Simulation summary

When the [AsO<sub>3</sub>(C<sub>6</sub>H<sub>5</sub>O<sub>2</sub>)]²⁻ + 2 H⁺ + 2 e⁻ ⇌ [AsO(C<sub>6</sub>H<sub>4</sub>O<sub>2</sub>)(OH)]²⁻ + H<sub>2</sub>O couple in water (ligand, in any protonation state: catecholate) is calculated with ωB97M-V/SMD//B3LYP-D4 with no outer waters (remark: this method missed its lab check; the method's mean absolute error on like measurements is 0.49 V), the standard reduction potential vs SHE is 0.26 V.

We ran RPBE//r2SCAN+rVV10 on the reaction O-H* + O-Hf(NEtMe)3* → (O)2Hf(NEtMe)2* + HNEtMe (later ligand exchange; following O-H* + Hf(NEtMe)4 → O-Hf(NEtMe)3* + HNEtMe; the grafted Hf is bonded to one O and two OH of the surface) on α-phase Al<sub>2</sub>O<sub>3</sub>(0001) surface after hydroxylation, with an areal density of bridging OH of 15.3 nm⁻² (lateral cell area of 1.37 nm²) (remark: r2SCAN+rVV10 missed its lab check on barriers; the path ends above the lowest product, and the step's own rise may be far lower) and found that its overall barrier (largest rise from any state to a later one, desorption included) is 0.12 eV.

When the reaction in water in which H<sub>2</sub>O<sub>2</sub>, acting with HCl, oxidizes the Si–Ge bond of SiH(OH)<sub>2</sub>-GeH<sub>3</sub> (a molecular model of SiGe) (3 extra waters included explicitly, relative to the preassociated etchant at 1 M, multistep oxidation path) is calculated with LC-ωPBE-D3(BJ)/SMD//B3LYP-D4 (remark: this method missed its lab check; the change with temperature is unreliable; ωB97M-V's barriers for Ge and SiGe are far above those from measured etch rates), the log10 of the Eyring rate per bond in s⁻¹ (80 °C, 1 mol/L of preassociated etchant) is -3.9.

When anatase TiO<sub>2</sub> co-doped with 1 In and 1 Sb on Ti sites per 16 formula units (stress-free P1 structure, lowest-energy arrangement identified, parent anatase axes, a ≤ b) is calculated with PBEsol on r2SCAN+rVV10 geometries (remark: this method missed its lab check), the optical permittivity along a is 6.40, the optical permittivity along b is 6.29 and the optical permittivity along c is 5.91.